Al-terminated Al₃Ta(110) with one Al atom in the surface plane replaced by Ta was studied in rev-vdW-DF2 (remark: this method missed its lab check on pure metals), where its reaction energy ΔE for host + Ta(s) → Ta-substituted host + Al(s) equals 2.18 eV and its impurity segregation energy, E(this site) − E(same site type 5.3 Å deep) equals 0.77 eV.